Computed values

Within PBEsol, In5Al2N3As4 in R3m, No. 160 is found to have a formation energy of -0.01 eV/atom.
Ti2MnIr2NiAl2 in P-4m2 was studied in vdW-DF-cx, where its density of states within about 0.4 eV of the Fermi level equals 0.478 states/eV per atom.
A neutral O vacancy (4-fold site) in CdSnWO6 in P42nm (36-atom cell) was studied in HISS, where its calculated widest gap near the Fermi level equals 2.852 eV and its calculated gap between filled and empty levels equals 2.852 eV.
Within rVV10, a 2D slab of SnB2O3F2 in P31m, No. 157 (1 monolayer) (remark: doubtful) is found to have an ionization potential of 10.44 eV.
ordered GaP0.625Sb0.375 in Pm, No. 6 was studied in r2SCAN, where its lattice constant a equals 6.614 Å, its lattice constant b equals 4.019 Å and its lattice constant c equals 13.95 Å.
Within HSE06+D3(BJ), Ta2W2O11 (tantalum tungsten oxide) in R-3m, No. 166 is found to have a calculated band gap of 4.29 eV.
The (100) surface of intermetallic YTi2Ir2 in I4/mmm, No. 139 (slab thickness = 6.3 Å) was studied in HSE06 (remark: doubtful: it includes the strain energy of another functional's geometry), where its surface energy equals 1.90 J/m2.
Within HSE06, the (100) surface of TaMo8 in I4/mmm (9.4 Å film) (remark: doubtful: it includes the strain energy of another functional's geometry) is found to have a surface energy of 3.79 J/m2.